DFT results

[GGA-PBE] bct Sn (space group I4/mmm): elastic tensor component C13 = 46.45 GPa, elastic tensor component C33 = 45.05 GPa, elastic tensor component C44 = 20.45 GPa, directionally averaged bare plasma frequency = 10.83 eV, bare in-plane plasma frequency ωp,ab = 10.96 eV, ħω_p,c = 10.57 eV
[GGA-PBEsol] AlNiRhTi (space group P4mm): elastic tensor component C13 = 175.3 GPa, elastic tensor component C33 = 237.5 GPa, elastic tensor component C44 = 88.57 GPa, directionally averaged bare plasma frequency = 4.303 eV, bare in-plane plasma frequency ωp,ab = 3.676 eV, ħω_p,c = 5.340 eV